Simulation summary

Task: estimate the RPA, on RPBE's structures result for a RhCu4(001) slab [I4/m].
Answer: OH adsorption energy E_ads calculated within the random-phase approximation (RPA) -0.23 eV, RPA adsorption energy of O 0.38 eV and E_ads(O) − E_ads(OH) (RPA) 0.61 eV

Task: estimate the RPA, on RPBE's structures result for a PtGeSb(110) slab [P2/m].
Answer: OH adsorption energy E_ads calculated within the random-phase approximation (RPA) -0.22 eV, RPA adsorption energy of O 0.01 eV and E_ads(O) − E_ads(OH) (RPA) 0.23 eV

Q: What does RPA, on RPBE's structures give for the (0001) surface of RhCu2 [P-3m1] (sites: 2)?
A: The OH adsorption energy E_ads calculated within the random-phase approximation (RPA) is -0.34 eV.

Task: estimate the RPA, on RPBE's structures result for the (110) surface of PtPbSb [P2/m].
Answer: OH adsorption energy E_ads calculated within the random-phase approximation (RPA) 0.04 eV, RPA adsorption energy of O 0.75 eV and E_ads(O) − E_ads(OH) (RPA) 0.71 eV

Q: What does RPA, on RPBE's structures give for a Ti15Mo(0001) slab [P-6m2] (sites: 1)?
A: The OH adsorption energy E_ads calculated within the random-phase approximation (RPA) is -2.84 eV.

Q: What does RPA, on RPBE's structures give for a Nb2SnC MAX phase(0001) slab [P63/mmc] (sites: 1)?
A: The OH adsorption energy E_ads calculated within the random-phase approximation (RPA) is -2.12 eV.

Q: What does RPA, on RPBE's structures give for a RhCd2(100) slab [P4/mmm] (remark: relaxed again to a volume 9% larger than its try's)?
A: The OH adsorption energy E_ads calculated within the random-phase approximation (RPA) is -0.35 eV.

Task: estimate the RPA, on RPBE's structures result for a face-centered cubic Zr(111) slab (sites: 1).
Answer: OH adsorption energy E_ads calculated within the random-phase approximation (RPA) -2.56 eV

Task: estimate the RPA, on RPBE's structures result for a Rh2Cu(0001) slab [P-3m1].
Answer: OH adsorption energy E_ads calculated within the random-phase approximation (RPA) -0.41 eV